Compound; Case; Functional; Remark; Result
clean Si(001)-2×1, strained by +1.5% in its plane; reaction SiH2Cl2(g) → SiHCl2* + H* (dissociative adsorption) at the two atoms of one dimer (bare Si and bare Si), 2.44 nm² cell; RPBE//r²SCAN+rVV10; r2SCAN+rVV10 missed its lab check on barriers; "Ea from the adsorbed state 0.20 eV; energy of the transition state above the separated reactants 0.31 eV; reverse barrier 2.00 eV; overall kinetic barrier (largest cumulative energy climb between any state and a later one) 0.31 eV"
α-cristobalite SiO2(101) with 4.9 single silanols per nm²; "reaction O-Mg(C5H5)* + H2O → O-Mg(OH)* + CpH (co-reactant's ligand exchange; following O-H* + MgCp2 → O-Mg(C5H5)* + CpH; the grafted Mg is bonded to one O and one OH of the surface), 1.63 nm² cell"; ωB97M-V//r²SCAN+rVV10; r2SCAN+rVV10 missed its lab check on barriers; "Ea from the adsorbed state 0.87 eV; energy of the transition state above the separated reactants -0.12 eV; reverse reaction barrier relative to the adsorbed product state 0.64 eV; maximum uphill energy along the full pathway through desorption, from any state to any later one 0.92 eV"